Compound & System & Theory & Remark & Result \\
\hline
an isolated pair of neutral B and F atoms & lowest electronic state found, classical scattering by the repulsive part of the potential, by centre-of-mass energy & scalar-relativistic CCSD(T) & not checked against measurements & momentum-transport cross section for collisions at 100 eV 1.15 Å²; momentum-transport cross section for collisions at 300 eV 0.621 Å²; momentum-transport cross section for collisions at 1000 eV 0.219 Å²; momentum-transport cross section for collisions at 3000 eV 0.0709 Å² \\
pair of neutral H and Rh atoms in vacuum & vs. Ecm, classical scattering on the repulsive part of V(r), lowest state found & scalar-relativistic r2SCAN & not checked against measurements & momentum-transport cross section for collisions at 100 eV 1.03 Å²; momentum-transport cross section for collisions at 300 eV 0.511 Å²; momentum-transport cross section for collisions at 1000 eV 0.182 Å²; momentum-transport cross section for collisions at 3000 eV 0.0577 Å² \\
pair of neutral F and Co atoms in vacuum & vs. Ecm, classical scattering on the repulsive part of V(r), lowest state found & scalar-relativistic Hartree-Fock & not checked against measurements & momentum-transport cross section for collisions at 100 eV 2.29 Å²; momentum-transport cross section for collisions at 300 eV 1.27 Å²; momentum-transport cross section for collisions at 1000 eV 0.624 Å²; momentum-transport cross section for collisions at 3000 eV 0.283 Å² \\
pair of neutral Sc and Pt atoms in vacuum & vs. Ecm, classical scattering on the repulsive part of V(r), lowest state found & scalar-relativistic ωB97M-V & not checked against measurements & momentum-transport cross section for collisions at 100 eV 4.14 Å²; momentum-transport cross section for collisions at 300 eV 2.69 Å²; momentum-transport cross section for collisions at 1000 eV 1.53 Å²; momentum-transport cross section for collisions at 3000 eV 0.819 Å² \\
pair of neutral Ca and Ti atoms in vacuum & vs. Ecm, classical scattering on the repulsive part of V(r), lowest state found & scalar-relativistic LDA & not checked against measurements & momentum-transport cross section for collisions at 100 eV 3.28 Å²; momentum-transport cross section for collisions at 300 eV 1.90 Å²; momentum-transport cross section for collisions at 1000 eV 0.956 Å²; momentum-transport cross section for collisions at 3000 eV 0.441 Å² \\
an isolated pair of neutral Li and Hf atoms & lowest electronic state found, classical scattering by the repulsive part of the potential, by centre-of-mass energy & scalar-relativistic Hartree-Fock & not checked against measurements & momentum-transport cross section for collisions at 100 eV 2.18 Å²; momentum-transport cross section for collisions at 300 eV 1.14 Å²; momentum-transport cross section for collisions at 1000 eV 0.507 Å²; momentum-transport cross section for collisions at 3000 eV 0.214 Å² \\
pair of neutral Y and Tl atoms in vacuum & vs. Ecm, classical scattering on the repulsive part of V(r), lowest state found & scalar-relativistic MP2 & not checked against measurements; less sure, as one determinant describes the pair poorly & momentum-transport cross section for collisions at 100 eV 5.63 Å²; momentum-transport cross section for collisions at 300 eV 3.56 Å²; momentum-transport cross section for collisions at 1000 eV 2.04 Å²; momentum-transport cross section for collisions at 3000 eV 1.12 Å² \\
pair of neutral He and Ca atoms in vacuum & vs. Ecm, classical scattering on the repulsive part of V(r), lowest state found & scalar-relativistic r2SCAN & not checked against measurements & momentum-transport cross section for collisions at 100 eV 1.32 Å²; momentum-transport cross section for collisions at 300 eV 0.585 Å²; momentum-transport cross section for collisions at 1000 eV 0.207 Å²; momentum-transport cross section for collisions at 3000 eV 0.0619 Å² \\
pair of neutral Ti and Mo atoms in vacuum & vs. Ecm, classical scattering on the repulsive part of V(r), lowest state found & scalar-relativistic r2SCAN & not checked against measurements & momentum-transport cross section for collisions at 100 eV 3.62 Å²; momentum-transport cross section for collisions at 300 eV 2.36 Å²; momentum-transport cross section for collisions at 1000 eV 1.33 Å²; momentum-transport cross section for collisions at 3000 eV 0.666 Å² \\
an isolated pair of neutral K and Zn atoms & lowest electronic state found, classical scattering by the repulsive part of the potential, by centre-of-mass energy & scalar-relativistic r2SCAN & not checked against measurements & momentum-transport cross section for collisions at 100 eV 3.44 Å²; momentum-transport cross section for collisions at 300 eV 1.97 Å²; momentum-transport cross section for collisions at 1000 eV 1.02 Å²; momentum-transport cross section for collisions at 3000 eV 0.504 Å² \\
an isolated pair of neutral Rb and Lu atoms & lowest electronic state found, classical scattering by the repulsive part of the potential, by centre-of-mass energy & scalar-relativistic CCSD(T) & not checked against measurements & momentum-transport cross section for collisions at 100 eV 5.18 Å²; momentum-transport cross section for collisions at 300 eV 3.20 Å²; momentum-transport cross section for collisions at 1000 eV 1.78 Å²; momentum-transport cross section for collisions at 3000 eV 0.989 Å² \\
pair of neutral Lu and Tl atoms in vacuum & vs. Ecm, classical scattering on the repulsive part of V(r), lowest state found & scalar-relativistic MP2 & not checked against measurements & momentum-transport cross section for collisions at 100 eV 5.77 Å²; momentum-transport cross section for collisions at 300 eV 3.74 Å² \\
pair of neutral H and Ge atoms in vacuum & vs. Ecm, classical scattering on the repulsive part of V(r), lowest state found & scalar-relativistic ωB97M-V & not checked against measurements & momentum-transport cross section for collisions at 100 eV 0.847 Å²; momentum-transport cross section for collisions at 300 eV 0.369 Å²; momentum-transport cross section for collisions at 1000 eV 0.132 Å²; momentum-transport cross section for collisions at 3000 eV 0.0414 Å² \\
pair of neutral Mo and Hg atoms in vacuum & vs. Ecm, classical scattering on the repulsive part of V(r), lowest state found & scalar-relativistic LDA & not checked against measurements & momentum-transport cross section for collisions at 100 eV 5.41 Å²; momentum-transport cross section for collisions at 300 eV 3.49 Å²; momentum-transport cross section for collisions at 1000 eV 2.04 Å²; momentum-transport cross section for collisions at 3000 eV 1.14 Å² \\
an isolated pair of neutral Ne and Bi atoms & lowest electronic state found, classical scattering by the repulsive part of the potential, by centre-of-mass energy & scalar-relativistic CCSD(T) & not checked against measurements & momentum-transport cross section for collisions at 100 eV 3.81 Å²; momentum-transport cross section for collisions at 300 eV 2.32 Å²; momentum-transport cross section for collisions at 1000 eV 1.18 Å²; momentum-transport cross section for collisions at 3000 eV 0.579 Å² \\
pair of neutral Mg and Pd atoms in vacuum & vs. Ecm, classical scattering on the repulsive part of V(r), lowest state found & scalar-relativistic r2SCAN & not checked against measurements & momentum-transport cross section for collisions at 100 eV 3.55 Å²; momentum-transport cross section for collisions at 300 eV 2.13 Å²; momentum-transport cross section for collisions at 1000 eV 1.05 Å²; momentum-transport cross section for collisions at 3000 eV 0.502 Å² \\
pair of neutral Rh and W atoms in vacuum & vs. Ecm, classical scattering on the repulsive part of V(r), lowest state found & scalar-relativistic CCSD(T) & not checked against measurements & momentum-transport cross section for collisions at 100 eV 4.74 Å² \\
an isolated pair of neutral Tc and Sb atoms & lowest electronic state found, classical scattering by the repulsive part of the potential, by centre-of-mass energy & scalar-relativistic ωB97M-V & not checked against measurements & momentum-transport cross section for collisions at 100 eV 5.41 Å²; momentum-transport cross section for collisions at 300 eV 3.44 Å²; momentum-transport cross section for collisions at 1000 eV 1.90 Å²; momentum-transport cross section for collisions at 3000 eV 1.04 Å² \\
pair of neutral Kr and Pb atoms in vacuum & vs. Ecm, classical scattering on the repulsive part of V(r), lowest state found & scalar-relativistic MP2 & not checked against measurements & momentum-transport cross section for collisions at 100 eV 5.64 Å²; momentum-transport cross section for collisions at 300 eV 3.53 Å²; momentum-transport cross section for collisions at 1000 eV 2.00 Å²; momentum-transport cross section for collisions at 3000 eV 1.09 Å² \\
pair of neutral Be and In atoms in vacuum & vs. Ecm, classical scattering on the repulsive part of V(r), lowest state found & scalar-relativistic ωB97M-V & not checked against measurements & momentum-transport cross section for collisions at 100 eV 2.43 Å²; momentum-transport cross section for collisions at 300 eV 1.33 Å²; momentum-transport cross section for collisions at 1000 eV 0.579 Å²; momentum-transport cross section for collisions at 3000 eV 0.241 Å² \\
pair of neutral F and Sc atoms in vacuum & vs. Ecm, classical scattering on the repulsive part of V(r), lowest state found & scalar-relativistic MP2 & not checked against measurements & momentum-transport cross section for collisions at 100 eV 2.19 Å²; momentum-transport cross section for collisions at 300 eV 1.27 Å²; momentum-transport cross section for collisions at 1000 eV 0.612 Å²; momentum-transport cross section for collisions at 3000 eV 0.249 Å² \\
an isolated pair of neutral N and Pd atoms & lowest electronic state found, classical scattering by the repulsive part of the potential, by centre-of-mass energy & scalar-relativistic ωB97M-V & not checked against measurements & momentum-transport cross section for collisions at 100 eV 2.46 Å²; momentum-transport cross section for collisions at 300 eV 1.51 Å²; momentum-transport cross section for collisions at 1000 eV 0.772 Å²; momentum-transport cross section for collisions at 3000 eV 0.345 Å² \\
pair of neutral Zr and Te atoms in vacuum & vs. Ecm, classical scattering on the repulsive part of V(r), lowest state found & scalar-relativistic ωB97M-V & not checked against measurements & momentum-transport cross section for collisions at 100 eV 5.65 Å²; momentum-transport cross section for collisions at 300 eV 3.48 Å²; momentum-transport cross section for collisions at 1000 eV 1.89 Å²; momentum-transport cross section for collisions at 3000 eV 1.02 Å² \\
an isolated pair of neutral Cl and Cs atoms & lowest electronic state found, classical scattering by the repulsive part of the potential, by centre-of-mass energy & scalar-relativistic CCSD(T) & not checked against measurements & momentum-transport cross section for collisions at 100 eV 5.00 Å²; momentum-transport cross section for collisions at 300 eV 2.93 Å²; momentum-transport cross section for collisions at 1000 eV 1.42 Å²; momentum-transport cross section for collisions at 3000 eV 0.682 Å² \\
an isolated pair of neutral Co and Ba atoms & lowest electronic state found, classical scattering by the repulsive part of the potential, by centre-of-mass energy & scalar-relativistic ωB97M-V & not checked against measurements & momentum-transport cross section for collisions at 100 eV 4.13 Å²; momentum-transport cross section for collisions at 300 eV 2.71 Å²; momentum-transport cross section for collisions at 1000 eV 1.54 Å²; momentum-transport cross section for collisions at 3000 eV 0.817 Å² \\
pair of neutral Be and Sr atoms in vacuum & vs. Ecm, classical scattering on the repulsive part of V(r), lowest state found & scalar-relativistic LDA & not checked against measurements & momentum-transport cross section for collisions at 100 eV 2.38 Å²; momentum-transport cross section for collisions at 300 eV 1.21 Å²; momentum-transport cross section for collisions at 1000 eV 0.514 Å²; momentum-transport cross section for collisions at 3000 eV 0.198 Å² \\
an isolated pair of neutral H and Ru atoms & lowest electronic state found, classical scattering by the repulsive part of the potential, by centre-of-mass energy & scalar-relativistic Hartree-Fock & not checked against measurements & momentum-transport cross section for collisions at 100 eV 1.06 Å²; momentum-transport cross section for collisions at 300 eV 0.515 Å²; momentum-transport cross section for collisions at 1000 eV 0.179 Å²; momentum-transport cross section for collisions at 3000 eV 0.0567 Å² \\
pair of neutral Li and N atoms in vacuum & vs. Ecm, classical scattering on the repulsive part of V(r), lowest state found & scalar-relativistic r2SCAN & not checked against measurements & momentum-transport cross section for collisions at 100 eV 0.744 Å²; momentum-transport cross section for collisions at 300 eV 0.332 Å²; momentum-transport cross section for collisions at 1000 eV 0.112 Å²; momentum-transport cross section for collisions at 3000 eV 0.0306 Å² \\
pair of neutral Rb and Zr atoms in vacuum & vs. Ecm, classical scattering on the repulsive part of V(r), lowest state found & scalar-relativistic ωB97M-V & not checked against measurements & momentum-transport cross section for collisions at 100 eV 5.12 Å²; momentum-transport cross section for collisions at 300 eV 3.11 Å²; momentum-transport cross section for collisions at 1000 eV 1.61 Å²; momentum-transport cross section for collisions at 3000 eV 0.838 Å² \\
pair of neutral Al and Ar atoms in vacuum & vs. Ecm, classical scattering on the repulsive part of V(r), lowest state found & scalar-relativistic CCSD(T) & not checked against measurements; less sure, as one determinant describes the pair poorly & momentum-transport cross section for collisions at 3000 eV 0.305 Å² \\
pair of neutral C and Ar atoms in vacuum & vs. Ecm, classical scattering on the repulsive part of V(r), lowest state found & scalar-relativistic r2SCAN & not checked against measurements & momentum-transport cross section for collisions at 100 eV 2.07 Å²; momentum-transport cross section for collisions at 300 eV 1.11 Å²; momentum-transport cross section for collisions at 1000 eV 0.439 Å²; momentum-transport cross section for collisions at 3000 eV 0.168 Å² \\
pair of neutral Ne and Sr atoms in vacuum & vs. Ecm, classical scattering on the repulsive part of V(r), lowest state found & scalar-relativistic LDA & not checked against measurements & momentum-transport cross section for collisions at 100 eV 3.11 Å²; momentum-transport cross section for collisions at 300 eV 1.78 Å²; momentum-transport cross section for collisions at 1000 eV 0.880 Å²; momentum-transport cross section for collisions at 3000 eV 0.395 Å² \\